DFT results

## commensurately strained Al0.25Ga0.75N on (0001) GaN, Ga atom (bonded to 3 N at 1.96 to 2.00 Å; 1.9 Å from the defect's centre; 6.1 Å into the Al0.25Ga0.75N from the interface at the N face (000-1) of GaN) at an N vacancy (charge 0; spin moment 1 μB; 6.1 Å into the Al0.25Ga0.75N from the interface at the Ga face (0001) of GaN) in a stack
r²SCAN ΔSCF on HSE06 geometries results
remark: atoms' shifts narrowly missed their lab check; one small model of the interface; the alloy is an ordered stand-in; the mean of any spin-split line; includes this model's interface dipole
ΔEB(Ga 2p) with respect to the mean EB inside the GaN without the defect: -0.22 eV

## GaN (gallium mononitride), fluorine–beryllium complex (FN–BeGa), charge +1, Cs symmetry, local vibrational mode: the 5th highest of 5, in a phonon gap
DFT (r2SCAN) results
fraction of the mode's kinetic energy on one N atom 1.71 Å from the defect Be atom: 0.32
proportion of the vibrational mode's kinetic energy localised on the beryllium of the defect: 0.26
mode kinetic energy fraction on N at 1.70 Å from the defect Be atom (higher value of 2 such neighbors): 0.10
fraction of the mode's kinetic energy on an N atom 1.70 Å from the defect's Be (smaller fraction of 2 such atoms): 0.10
angle of the mode eigenvector to the crystallographic c axis at the defect's beryllium atom: 3 degrees

## gaseous WCl4(OiPr)2, name: tetrachlorodiisopropoxotungsten
ωB97X-D3(BJ) results
vibrational zero-point energy: 5.569 eV

## bare tetragonal SrTiO3(001), TiO2-ended, ordered monolayer of the amine C4H11N (R-NH2 → RNH2*, R = butyl), 4.95 molecules per nm², 3 per cell
rev-vdW-DF2 results
remark: this kind of calculation missed its lab check; such tilts were far too large
average inclination of the tails to the substrate normal: 23.3 degrees